Computed values

1. Hf₂S₄Se₂Sn [Cm], ultrathin sheet, 1 layer: DFT (LDA) (remark: doubtful: it includes the strain energy of another functional's geometry) formation enthalpy -1.17 eV atom⁻¹
2. AlN₆Sc₄Y [Pmm2], neutral Y vacancy, 48-atom cell: DFT-r2SCAN mean outward NN displacement Δr around the defect 0.063 Å, greatest distance moved by any host atom 0.117 Å
3. BaSn₂Te₃(110) slab [Pmc2₁], 4.1 Å film: DFT-PBEsol ionisation energy 4.77 eV
4. AgAl₅TiW₂(010) slab [Fmm2], 20.2 Å film: WC (remark: doubtful: it includes the strain energy of another functional's geometry) surface energy σ 1.88 J m-2